Computed values

rev-vdW-DF2 run on otherwise H-covered Si(001)-2×1, band of the antisymmetric deformation of GeH3 bonded to Ge (2 modes per cell) at the reacting site after the step GeH4(g) → GeH3* + H* (at the two atoms of one dimer (bare Ge and bare Ge)), 2.4 nm² cell (remark: not checked against measurements; the product may have lower forms) finished: infrared intensity per cell for polarization perpendicular to the surface = 3.2 km/mol
rev-vdW-DF2 run on bare (0001)-oriented β-Si3N4 surface, band of the twist of CH2 bonded to C and N (the lower in wavenumber of 2 such; one mode per cell) at the reacting site after the step Hf(NEtMe)4 → Hf(NEtMe)3* + NEtMe*, 1.5 nm² surface cell (remark: not checked against measurements; the product may have lower forms) finished: infrared intensity per cell for polarization perpendicular to the surface = 0.3 km/mol